Calculated properties

Calculations on a sheet of Sn3S5Se [P31m] (1 layer) with HISS (remark: doubtful) yield an ionisation energy of 7.50 eV.

Calculations on the (0 0 1) facet of HfTi2GeO8 [Immm, No. 71] (film thickness 9.8 Å) with r²SCAN+D3(BJ)-ATM yield an ionisation energy of 7.33 eV.

With HSE12, we obtain for a neutral Ag-on-Se antisite (3-fold site) in a sheet of AgBSe2 (32-atom cell) (remark: doubtful) an ionisation energy of 4.86 eV.

Calculations on the (0 1 0) facet of GeSiO4 [Cmmm, No. 65] (film thickness 15.3 Å) with r²SCAN+D3(BJ)-ATM yield an ionisation energy of 8.01 eV.